With sX-LDA, we obtain for K2HOCl (P21/m) a theoretical band gap of 5.0 eV.
Calculations on gamma-indium monoselenide with optB86b-vdW yield a volume per atom of 30 A^3/atom.
With HSE06, we obtain for antiperovskite Mn3AgN (No. 221) (remark: not the ground state) a formation energy from the elements of -0.2 eV atom⁻¹.
Calculations on CaIr2BP (No. 107) with PET-OMat-S (machine-learned potential) yield an elastic constant C44 of 60.20 GPa, a νH of 0.165, a longitudinal acoustic velocity (polycrystalline average) of 4.151 km/s, an aggregate shear-wave velocity VS of 2.631 km/s and a Debye temperature ΘD from the average sound velocity of 344.4 K.
Calculations on Nb2CuAl (No. 139) with MS-B86bl yield a volume per atom of 16 A^3/atom.
With LDA, we obtain for Be4MgSe4Te (No. 44) a theoretical band gap of 1.2 eV.
Calculations on AgZnSbO4 (I-4) with MACE-MPA-0 (machine-learned potential) yield a volume per atom of 18 A^3/atom.
Calculations on Fr2RbBiH2F4 (No. 139) with HSE06 (remark: doubtful: the cell and its end members may not have kept one structure) yield a Fr2RbBiF6–Fr2RbBiH6 mixing energy (Fm-3m endmembers as reference) of 31.16 meV atom⁻¹.
With vdW-DF, we obtain for NaGeSb (R3m) an elastic constant C44 of 10.05 GPa, a νH of 0.263, a longitudinal acoustic velocity (polycrystalline average) of 3.315 km/s, an aggregate shear-wave velocity VS of 1.879 km/s and a Debye temperature ΘD from the average sound velocity of 199.4 K.
Calculations on Rh3Cd (No. 194) with HSE06 yield a theoretical band gap of 0.0 eV.
Calculations on NaLi2AlF6 (No. 148) with r2SCAN yield a volume per atom of 10 A^3/atom.
With PBEsol, we obtain for SrPtGe2Si (I4mm) an elastic constant C33 of 150.7 GPa, an elastic constant C44 of 50.45 GPa, a directionally averaged bare plasma frequency of 4.993 eV, an unscreened plasma energy in the basal plane of 5.261 eV, a c-axis Drude plasma frequency of 4.409 eV and an orientationally averaged ρλ figure of merit of 16.00 10⁻¹⁶ Ω m².
Calculations on Ga5N2As2Sb (No. 160) (under biaxial strain of +2% in the (0001) plane) with HSE12s yield a volume per atom of 20 A^3/atom.
With vdW-DF-C09, we obtain for Ti2AgAl3 (No. 156) an electronic DOS in a window of about ±0.2 eV centered on the Fermi energy of 0.712 states/eV per atom.
Calculations on Mg2PbSnSe4 (No. 25) with SCAN+rVV10 (remark: doubtful: it includes the strain energy of another functional's geometry) yield a formation energy from the elements of -0.9 eV atom⁻¹.
With MACE-MPA-0+D3(BJ) (machine-learned potential), we obtain for CdHgZn2S4 (No. 8) (uniaxial [010] strain of +0.75%) an energy difference ΔE with respect to the unstrained lattice of 0.230 meV atom⁻¹ and an applied uniaxial stress (σ > 0 for tension) of 0.435 GPa.
Calculations on Ni4MgSb (No. 12) with PBEsol yield a Debye temperature ΘD from the average sound velocity of 319.4 K.
Calculations on Cu2Ga2Ge (P-3m1) with PBEsol yield an electronic DOS in a window of about ±0.2 eV centered on the Fermi energy of 0.349 states/eV per atom, a directionally averaged bare plasma frequency of 7.555 eV, an unscreened plasma energy in the basal plane of 7.632 eV, a c-axis Drude plasma frequency of 7.400 eV, an orientationally averaged ρλ figure of merit of 8.626 10⁻¹⁶ Ω m² and an ab-plane ρ × λ of 8.393 10⁻¹⁶ Ω m².
Calculations on RbNaCa2P2 (No. 99) with PET-MAD-S 1.6 (machine-learned potential) yield a volume per atom of 31 A^3/atom.
Calculations on InAlO3 (No. 160) (uniaxial [11-20] strain of +0.5%) with HSE06 yield a theoretical band gap of 3.9 eV.
With r2SCAN, we obtain for MnAl5 (No. 189) (under biaxial strain of +1% in the (0001) plane) an energy difference ΔE with respect to the unstrained lattice of 2.583 meV atom⁻¹ and an average in-plane stress (tensile positive) of 2.845 GPa.
With HSE06, we obtain for Na2AgTlBr6 (No. 146) a theoretical band gap of 1.6 eV.
With r2SCAN, we obtain for Rb2AuBr (P4/mmm) a direction-averaged hole mass mh (harmonic mean) of 0.451 mₑ.
With r2SCAN+D3(BJ)-ATM, we obtain for MgCd5S2Te4 (No. 156) (at p = 1.5 GPa) a volume per atom of 30 A^3/atom.
Calculations on zinc hexafluorotitanate (No. 225) (under biaxial strain of +1.5% in the (001) plane) with r2SCAN yield an energy difference ΔE with respect to the unstrained lattice of 4.295 meV atom⁻¹ and an average in-plane stress (tensile positive) of 2.994 GPa.
With PBEsol, we obtain for Sr2PbS3 (P-3m1) a direction-averaged hole mass mh (harmonic mean) of 0.439 mₑ, a Hill shear modulus of 32.81 GPa, a Young's modulus (Voigt–Reuss–Hill average) of 82.22 GPa, an elastic constant C11 of 95.56 GPa and an elastic constant C12 of 28.72 GPa.
With LDA, we obtain for CsRb5Cl2Br4 (C2/m) a direction-averaged hole mass mh (harmonic mean) of 1.676 mₑ.
Calculations on SrRhP (P-6m2) with AM05 yield a volume per atom of 21 A^3/atom.
Calculations on Li3RhO4 (No. 65) (under biaxial strain of +1% in the (010) plane) with TASK yield a largest local magnetic moment (spin contribution) of 1.084 μB.
With HSE06, we obtain for Zr5NbAu2 (No. 115) a bulk modulus B of 136 GPa.
Calculations on TiGeO4 (P-421m) with r2SCAN yield a lowest optical phonon frequency at Γ (imaginary shown as negative) of 76.24 cm^-1, a lattice thermal conductivity at 300 K, averaged over x, y and z of 9.108 W m⁻¹ K⁻¹, a lattice thermal conductivity perpendicular to the c axis at 300 K of 9.247 W m⁻¹ K⁻¹, a κL,c(300 K) of 8.830 W m⁻¹ K⁻¹ and an isotropic average of the lattice thermal conductivity tensor at 300 K in the absence of isotopic disorder of 9.180 W m⁻¹ K⁻¹.
With SevenNet-0 (machine-learned potential), we obtain for LaNiO2 (No. 123) (under biaxial strain of -1% in the (100) plane) an energy difference ΔE with respect to the unstrained lattice of 2.074 meV atom⁻¹ and an average in-plane stress (tensile positive) of -2.509 GPa.